DFT results

formula; symmetry; system; method; result
Zr2Ga3; Fdd2; -; r²SCAN; average energy of a set of vacancies 2.00 eV
bcc Nb; -; non-spin-polarized; r²SCAN; ΔHf 0.00 eV atom⁻¹
PrNbO4; C2/c; -; r²SCAN; V/N 13.7 Å³ per atom
zinc-blende AsGa; -; Ge-for-As substitution (Ge_As); r2SCAN, against HSE06's band edges; "trap depth of the deepest defect level, relative to the nearest band edge 0.12 eV; dopant acceptor ionization energy EA − EV 0.12 eV"